MoSi₂/3C-SiC (001) contact by r2SCAN meta-GGA -> interfacial energy 2.32 J/m²
R-3m B(11-20) on Pm-3m ScF3(110) by r²SCAN+rVV10 -> ideal work of separation (W_sep) 1.20 J/m², shortest interfacial contact distance 1.46 Å, interface dipole (ID) -1.57 eV
BaSnO3/KTa0.25Sb0.75O3 on SrHf0.5Sn0.5O3(001) by a dielectric-dependent hybrid+SOC (remark: this method failed a lab check: barrier for electrons) -> E_c(KTa₀.₂₅Sb₀.₇₅O₃) - E_c(BaSnO₃) -0.662 eV
a-Ta₀.₉La₀.₁O₂.₄/GaN by r2SCAN meta-GGA (remark: a learned potential made the glass) -> volumetric mass density of the gate dielectric 7.070 g/cm³, relative permittivity of the insulating film at optical frequencies 4.065